- Ta5W (P4/mmm): r2SCAN meta-GGA states at the Fermi level 1.02 per eV per atom
- Ni20Al3B6 (Fm-3m): r2SCAN meta-GGA states at the Fermi level 0.44 per eV per atom
- Ti2BiAs (P63/mmc): r2SCAN meta-GGA states at the Fermi level 0.39 per eV per atom
- PdPt3Te8 (C2/m): r²SCAN+rVV10 states at the Fermi level 0.43 per eV per atom
- MgAu6Al5 (Cmmm): r2SCAN meta-GGA states at the Fermi level 0.25 per eV per atom
- CaPd3B (P21/m): r2SCAN meta-GGA states at the Fermi level 0.23 per eV per atom
- Mg3CoAl3Ge2 (P-62m): r2SCAN meta-GGA states at the Fermi level 0.22 per eV per atom
- Y3Pt2ZnIn3 (P-62m): r2SCAN meta-GGA states at the Fermi level 0.37 per eV per atom
- K2Tl2Te2Se (C2/m): r²SCAN+rVV10 states at the Fermi level 0.029 per eV per atom
- AgZn2MnS4 (I-42m): r2SCAN meta-GGA states at the Fermi level 0.36 per eV per atom
- Co2FeAl (P4/mmm): r2SCAN meta-GGA states at the Fermi level 0.21 per eV per atom
- Gd2YMg3RhIr2 (Amm2): r2SCAN meta-GGA states at the Fermi level 0.45 per eV per atom